Computed values

Calculations on a single Ir adatom on Cu(100) under 3% of biaxial tension with r2SCAN+rVV10 yield a distance to the nearest Cu atom (at the easiest hop's saddle) of 2.29 Å, a height above the clean surface's outermost atom (at the easiest hop's saddle) of 1.52 Å, a Bader charge (at the easiest hop's saddle) of -0.41 e and a magnitude of its Hirshfeld spin moment (at the easiest hop's saddle) of 1.21 μB.